* Zr₄Ni₃Pd (Pmm2, #25): r2SCAN meta-GGA (remark: metallic, and in good metals electrons carry most of the heat) B/G 3.89, P-wave velocity V_P 5.03 km s⁻¹, S-wave velocity V_S 2.20 km s⁻¹, Debye sound velocity v_D 2.49 km s⁻¹, Debye temp. 287 K, lower limit of lattice thermal conductivity 0.79 W/mK
* BaLa3Au4 (Pm): r2SCAN meta-GGA (remark: metallic, and in good metals electrons carry most of the heat) B/G 3.68, P-wave velocity V_P 2.90 km s⁻¹, S-wave velocity V_S 1.30 km s⁻¹, Debye sound velocity v_D 1.46 km s⁻¹, Debye temp. 142 K, lower limit of lattice thermal conductivity 0.33 W/mK
* Mn₂PdS₄ (Fd-3m, #227): r2SCAN meta-GGA (remark: metallic, and in good metals electrons carry most of the heat) B/G 3.03, P-wave velocity V_P 5.04 km s⁻¹, S-wave velocity V_S 2.41 km s⁻¹, Debye sound velocity v_D 2.71 km s⁻¹, Debye temp. 309 K, lower limit of lattice thermal conductivity 0.81 W/mK
* YZr₂InN (P4/mmm, #123): r2SCAN meta-GGA (remark: metallic, and in good metals electrons carry most of the heat) B/G 2.49, P-wave velocity V_P 5.29 km s⁻¹, S-wave velocity V_S 2.71 km s⁻¹, Debye sound velocity v_D 3.03 km s⁻¹, Debye temp. 335 K, lower limit of lattice thermal conductivity 0.82 W/mK
* Mg₃MnN₄ (Pmn2₁, #31): r2SCAN meta-GGA B/G 2.52, P-wave velocity V_P 8.01 km s⁻¹, S-wave velocity V_S 4.08 km s⁻¹, Debye sound velocity v_D 4.57 km s⁻¹, Debye temp. 595 K, lower limit of lattice thermal conductivity 1.7 W/mK
* CoPSe (Pbca, #61): r2SCAN meta-GGA B/G 1.22, P-wave velocity V_P 6.74 km s⁻¹, S-wave velocity V_S 4.22 km s⁻¹, Debye sound velocity v_D 4.65 km s⁻¹, Debye temp. 565 K, lower limit of lattice thermal conductivity 1.4 W/mK
* Zr₂S₃ (R-3, #148): r2SCAN meta-GGA (remark: metallic, and in good metals electrons carry most of the heat) B/G 1.61, P-wave velocity V_P 5.78 km s⁻¹, S-wave velocity V_S 3.37 km s⁻¹, Debye sound velocity v_D 3.73 km s⁻¹, Debye temp. 402 K, lower limit of lattice thermal conductivity 0.91 W/mK
* BiCuOS (P4/nmm, #129): r2SCAN meta-GGA B/G 2.56, P-wave velocity V_P 4.18 km s⁻¹, S-wave velocity V_S 2.12 km s⁻¹, Debye sound velocity v_D 2.38 km s⁻¹, Debye temp. 280 K, lower limit of lattice thermal conductivity 0.74 W/mK
* Ta₃Al₂N (P4₁32, #213): r2SCAN meta-GGA (remark: metallic, and in good metals electrons carry most of the heat) B/G 1.72, P-wave velocity V_P 5.84 km s⁻¹, S-wave velocity V_S 3.35 km s⁻¹, Debye sound velocity v_D 3.72 km s⁻¹, Debye temp. 456 K, lower limit of lattice thermal conductivity 1.2 W/mK
* Co2PtS4 (Fd-3m): r2SCAN meta-GGA (remark: metallic, and in good metals electrons carry most of the heat) B/G 4.22, P-wave velocity V_P 5.26 km s⁻¹, S-wave velocity V_S 2.23 km s⁻¹, Debye sound velocity v_D 2.52 km s⁻¹, Debye temp. 302 K, lower limit of lattice thermal conductivity 0.88 W/mK
* EuAgSeF (P4/nmm, #129): r2SCAN meta-GGA B/G 2.21, P-wave velocity V_P 3.63 km s⁻¹, S-wave velocity V_S 1.93 km s⁻¹, Debye sound velocity v_D 2.15 km s⁻¹, Debye temp. 237 K, lower limit of lattice thermal conductivity 0.57 W/mK
* MoMn₂GeN (P4/mbm, #127): r2SCAN meta-GGA (remark: metallic, and in good metals electrons carry most of the heat) B/G 2.05, P-wave velocity V_P 5.60 km s⁻¹, S-wave velocity V_S 3.04 km s⁻¹, Debye sound velocity v_D 3.40 km s⁻¹, Debye temp. 436 K, lower limit of lattice thermal conductivity 1.2 W/mK
* W₂Ir₉Pd (P4/mmm, #123): r2SCAN meta-GGA (remark: metallic, and in good metals electrons carry most of the heat) B/G 1.69, P-wave velocity V_P 5.45 km s⁻¹, S-wave velocity V_S 3.13 km s⁻¹, Debye sound velocity v_D 3.48 km s⁻¹, Debye temp. 425 K, lower limit of lattice thermal conductivity 1.1 W/mK
* TmZnSn₂ (P4/nmm, #129): r2SCAN meta-GGA (remark: metallic, and in good metals electrons carry most of the heat) B/G 2.10, P-wave velocity V_P 3.62 km s⁻¹, S-wave velocity V_S 1.96 km s⁻¹, Debye sound velocity v_D 2.18 km s⁻¹, Debye temp. 230 K, lower limit of lattice thermal conductivity 0.53 W/mK
* CuInHfS₃ (P2₁/m, #11): r2SCAN meta-GGA B/G 1.81, P-wave velocity V_P 3.54 km s⁻¹, S-wave velocity V_S 2.00 km s⁻¹, Debye sound velocity v_D 2.22 km s⁻¹, Debye temp. 236 K, lower limit of lattice thermal conductivity 0.53 W/mK
* Cr2MoO6 (P42/mnm): r2SCAN+U B/G 2.07, P-wave velocity V_P 8.39 km s⁻¹, S-wave velocity V_S 4.55 km s⁻¹, Debye sound velocity v_D 5.07 km s⁻¹, Debye temp. 693 K, lower limit of lattice thermal conductivity 2.1 W/mK